DFT results

compound & space group & system & functional & remark & surface energy per unit area [J/m^2] \\
\hline
Ga₇AlN₈ (101̄0) & No. 156 & - & r²SCAN & - & 1.9 \\
ErAgTe₂ (0001) & No. 156 & - & r2SCAN+rVV10 & may be polar & 0.5 \\
Mg₃HgS₄ (331) & No. 215 & - & r²SCAN & may be polar & 0.7 \\
MnP-type platinum monogermanide (011) & No. 62 & - & r2SCAN+rVV10 & - & 1.2 \\
Ta2Sn & I4/mmm & (105) surface & r2SCAN+rVV10 & - & 2.2 \\
Cu₂GeTeS₂ (011) & No. 44 & - & r2SCAN+rVV10 & - & 0.5 \\
Fe₅Co₆Al (001) & No. 139 & - & r²SCAN & - & 2.7 \\
ullmannite-type IrSbS (110) & - & - & r2SCAN+rVV10 & - & 1.9 \\
Ti4MoRe5 & P4/mmm & (110) surface & r²SCAN & - & 3.1 \\
Al₂SeS₂ (100) & No. 109 & - & r²SCAN & - & 0.6 \\
Ba₂Sc₂O₅ (110) & No. 46 & - & r²SCAN & - & 1.0 \\
YAgS₂ (101̄4) & No. 160 & - & r2SCAN+rVV10 & may be polar & 0.7 \\